Computed values

When the band of the bend of OH bonded to two Zr (the 3rd highest in wavenumber of 4 such; one mode per cell) at the reacting site after the step O-H* + HfCl4 → O-HfCl3* + HCl on hydroxylated (001) face of monoclinic-phase ZrO$_2$ with bridge-bonded OH at an areal density of 7.5 nm⁻² (1.1 nm² supercell) is calculated with r2SCAN+rVV10 (remark: such values missed their lab check in r2SCAN+rVV10; the product may have lower forms), the harmonic frequency ω is 670 cm^-1.